Simulation summary

## Si4C3Ge [P63mc]
SCAN results
cell volume per atom: 13 Å³ per atom